We ran DFT-PBEsol on Si migration by the vacancy mechanism in Nb (Im-3m) (path: the lowest for long-range travel, on Nb's site, paired with a vacancy of Nb) (remark: an unconfirmed saddle; this method missed its lab check) and found that its lowest principal value of the saddle's elastic dipole less the ground state's orientation average (positive if it expands the crystal) is 1.6 eV, its middle principal value of the saddle's elastic dipole less the ground state's orientation average (positive if it expands the crystal) is 3.1 eV and its highest principal value of the saddle's elastic dipole less the ground state's orientation average (positive if it expands the crystal) is 3.1 eV. We ran ωB97M-V//ωB97X-D3(BJ) on the gas-phase dissociation hfac⁺ (rearranged) → CF3C(O)CHCO + CF3⁺ (parent molecule: the neutral radical of the hexafluoroacetylacetonato ligand) (remark: not checked against measurements; the ion is at best metastable) and found that its dissociation energy at 0 K is -0.07 eV.